When Nb3VAs4Te4 (C2) (at 6 GPa) is calculated with SevenNet-l3i5 (machine-learned potential), the mean atomic volume is 19.8 Å³ per atom.